{"compound": "V_O with added N near the a-HfO2/a-SiO2 interface (model 2)", "system": "1.0 Å into the amorphous HfO2 from interface 1", "method": "HISS", "remark": "one site in one model; not checked against measurements", "binding energy Eb referenced to an isolated N atom, positive for a bound state, with the defect charge unchanged at +1 [eV]": 3.33, "binding energy Eb referenced to an isolated N atom, positive for a bound state, with the defect charge unchanged at 0 [eV]": 5.96, "binding energy of N relative to a free N atom (positive if bound), Fermi level at the CBM of amorphous HfO2 [eV]": 9.61}
{"compound": "regular near-interface Si-Si bond in SiO2/Si(001) after N addition (model 3)", "system": "1.6 Å into the Si from interface 1", "method": "HISS", "remark": "one site in one model; its rebonding leaves an atom further out short of a bond; not checked against measurements", "binding energy Eb referenced to an isolated N atom, positive for a bound state, with the defect charge unchanged at 0 [eV]": 5.58, "binding energy referenced to a single N atom in vacuum (n-type limit with EF at the Si CBM, positive for exothermic binding) [eV]": 6.00}